Calculated properties

formula & space group & theory & result \\
\hline
Ca$_2$CuZn$_6$ & P-3m1, no. 164 & r2SCAN & bulk modulus B$_0$ 63 GPa \\
Au$_2$CaPd & R-3m, no. 166 & r2SCAN & average QTAIM atomic volume of Ca 14.2 Å³; average QTAIM atomic volume of Pd 19.9 Å³; average QTAIM atomic volume of Au 22.8 Å³ \\
CaMo$_{13}$P$_9$ & P-6m2, no. 187 & r2SCAN & ω$_p$ 2.25 eV; √⟨v_F²⟩ 2.25 ×10⁵ m/s; bulk resistivity × electron mean free path 26.0 ×10⁻¹⁶ Ω m²; minimum plasma frequency 1.88 eV; maximum Drude plasma frequency 2.84 eV; resistivity scaling figure of merit ρλ for the best axis 16.9 ×10⁻¹⁶ Ω m² \\
Ag$_3$Cl$_2$F$_6$Fe & C2/m, no. 12 & r2SCAN+U & μ_Fe 4.02 Bohr magnetons; μ_Cl -0.22 Bohr magnetons \\
BaCaAg2P2 & P-3m1 & r2SCAN shifted to the HSE06 gap & n(0) 3.30; electronic contribution to the dielectric constant 10.9; refractive index n (λ = 589 nm) 3.99; optical birefringence (λ → ∞) 0.374; birefringence Δn at 589 nm 0.377; E$_{onset}$ (direct absorption, α = 1/μm) 1.07 eV \\
Ga$_6$LaSc$_2$ & P6/mmm, no. 191 & r2SCAN & average QTAIM atomic volume of La 22.1 Å³; average QTAIM atomic volume of Sc 13.6 Å³; average QTAIM atomic volume of Ga 22.5 Å³ \\
LaNb2O6Cl & Pnma & r2SCAN & hole effective mass along [100] 2.9 m_0; m$_h$* (∥ c) 8.4 m_0; hole effective mass along b 22 m_0 \\
BaYPt10 & Pmmm & r2SCAN & Ba 5d contribution to N(E$_F$) in states per eV per Ba atom 0.14; Y 4d contribution to N(E$_F$) in states per eV per Y atom 0.20; Pt 5d contribution to N(E$_F$) in states per eV per Pt atom 0.64 \\